{"compound": "Zn4SeS3", "space_group": "P-43m", "system": "Ru_{i}, chemically ordered alloy", "method": "r²SCAN with HSE06 band edges", "remark": "a lower state may be missing; less sure for a partly filled d or f shell; the host's gap may be too narrow", "transition level above valence band (+2/+1) [eV]": 1.27, "transition level below conduction band (+2/+1) [eV]": 1.77, "transition level above valence band (+1/0) [eV]": 1.99, "transition level below conduction band (+1/0) [eV]": 1.04, "transition level above valence band (0/-1) [eV]": 2.83, "transition level below conduction band (0/-1) [eV]": 0.21}
{"compound": "4H-silicon carbide", "system": "Ge_{Si}-V_{Si} complex, both defect sites at hexagonal (h) Si positions, net magnetization 2 μB in charge state 0 and 3 μB in charge state -1, with charge state 0 in a metastable structure", "method": "r2SCAN", "remark": "the same atoms are lower as another defect; may be a broken-symmetry spin state; the pair isn't bound at some charges; this method missed its lab check", "transition level above valence band (0/-1) [eV]": 0.87, "transition level below conduction band (0/-1) [eV]": 1.74}
{"compound": "Ga3AlP4", "space_group": "P-43m", "system": "Zn_{Al}, chemically ordered alloy", "method": "HSE06 + a hydrogenic model with r²SCAN's band mass", "remark": "not checked against measurements", "transition level above valence band (0/-1) [eV]": 0.08, "transition level below conduction band (0/-1) [eV]": 2.21}
{"compound": "rutile (titanium dioxide)", "system": "Au_{Ti}, spin moment 1 μB at q = 0, 0 μB at q = -1, metastable structure at q = 0 and -1", "method": "r2SCAN", "remark": "one charge is never the lowest (negative U); depends on the cell's size; a lower state was found; this method missed its lab check", "transition level above valence band (0/-1) [eV]": 1.10, "transition level below conduction band (0/-1) [eV]": 1.12}
{"compound": "sinoite (disilicon dinitride oxide)", "system": "W_{Si}", "method": "DD-RSH-CAM", "remark": "spin-orbit coupling matters here, and is left out; less sure for a partly filled d or f shell; the carriers may be the host's own; a charge may not be stable; the host's gap may be too wide", "transition level above valence band (-3/-4) [eV]": 7.77, "transition level below conduction band (-3/-4) [eV]": 0.36}
{"compound": "Ca interstitial in a-SiOCN with 11% H", "system": "average of the lowest-energy sites of the cells", "method": "r2SCAN", "remark": "not checked against measurements; the glass is a bond-switching model; a charge between them is left out, as it didn't stay on the guest", "transition level above valence band (+2/0) [eV]": 2.17}
{"compound": "sapphire (alumina)", "system": "C_{Al}, total magnetic moment 1 μB for q = 0 and 0 μB for q = -1", "method": "HSE06", "remark": "it has rearranged away from the named sites", "transition level above valence band (0/-1) [eV]": 5.01, "transition level below conduction band (0/-1) [eV]": 3.10}
{"compound": "Al7BN8", "space_group": "Cm", "system": "Au_{Al}, chemically ordered alloy, 4b site, 4 N neighbors, mean bond length 1.90 Å", "method": "HSE06", "remark": "spin-orbit coupling matters here, and is left out; less sure for a partly filled d or f shell; a charge may not be stable; the host's gap may be too narrow", "transition level above valence band (+2/+1) [eV]": 0.21, "transition level below conduction band (+2/+1) [eV]": 4.84, "transition level above valence band (0/-1) [eV]": 2.33, "transition level below conduction band (0/-1) [eV]": 2.72, "transition level above valence band (-1/-2) [eV]": 2.37, "transition level below conduction band (-1/-2) [eV]": 2.67}
{"compound": "Ga7AlAs8", "space_group": "F-43m", "system": "interstitial C, an ordered alloy", "method": "HSE06", "remark": "a lower state may be missing; spin-orbit coupling matters here, and is left out; this method missed its lab check", "transition level above valence band (+1/0) [eV]": 0.28, "transition level below conduction band (+1/0) [eV]": 1.20, "transition level above valence band (0/-1) [eV]": 1.01, "transition level below conduction band (0/-1) [eV]": 0.48}
{"compound": "magnesium oxide", "system": "substitutional vanadium impurity at the magnesium site, ground-state structure at each charge state q", "method": "HSE06", "remark": "not checked against measurements", "transition level above valence band (+1/0) [eV]": 3.72, "pressure coefficient of the transition level's height above the valence band (+1/0) [meV/GPa]": 9, "pressure coefficient of the transition level's depth below the conduction band (+1/0) [meV/GPa]": 55}
{"compound": "monoclinic ZrO2", "space_group": "P21/c", "system": "Ca on Zr's site next to Ti on Zr's site, in its lowest form at each charge", "method": "HSE06", "remark": "the pair may not be bound; not checked against measurements", "transition level above valence band (-2/-3) [eV]": 4.36, "pressure coefficient of the transition level's height above the valence band (-2/-3) [meV/GPa]": 17, "pressure coefficient of the transition level's depth below the conduction band (-2/-3) [meV/GPa]": -21}
{"compound": "YAl3N4", "space_group": "Cm", "system": "Pb on Al's site, an ordered alloy, on the 2a site with 4 N neighbours at a mean 1.96 Å", "method": "HSE06", "remark": "spin-orbit coupling matters here, and is left out; the host's gap may be too narrow; this method missed its lab check", "transition level above valence band (+1/-1) [eV]": 2.02, "transition level below conduction band (+1/-1) [eV]": 1.71}
{"compound": "diamond (carbon)", "system": "O_{C}-V_{C} complex, total magnetic moment 3 μB for q = -1 and 2 μB for q = -2", "method": "HISS", "remark": "the spin is unsure; this method missed its lab check", "transition level above valence band (-1/-2) [eV]": 5.44, "transition level below conduction band (-1/-2) [eV]": 0.58}
{"compound": "adatom of Ni on free-standing puckered monolayer SnSe", "method": "dielectric-dependent range-separated hybrid r²SCAN", "remark": "the same atoms are lower as another defect; such values missed their lab check", "transition level above valence band (+1/0) [eV]": 0.75, "transition level below conduction band (+1/0) [eV]": 1.44, "transition level relative to the vacuum level (+1/0) [eV]": -4.33, "transition level above valence band (0/-1) [eV]": 1.68, "transition level below conduction band (0/-1) [eV]": 0.52, "transition level relative to the vacuum level (0/-1) [eV]": -3.41}
{"compound": "GaAlSb2", "space_group": "P-4m2", "system": "Pt_{Ga}, chemically ordered alloy", "method": "r²SCAN+rVV10 with HSE06 band edges", "remark": "spin-orbit coupling matters here, and is left out; less sure for a partly filled d or f shell; a charge may not be stable", "transition level above valence band (-1/-2) [eV]": 0.99, "transition level below conduction band (-1/-2) [eV]": 0.10}
{"compound": "GaAl7N8", "space_group": "Cm", "system": "Li_{Ga}, chemically ordered alloy", "method": "DD-RSH-CAM", "transition level above valence band (-1/-2) [eV]": 2.47, "transition level below conduction band (-1/-2) [eV]": 3.52}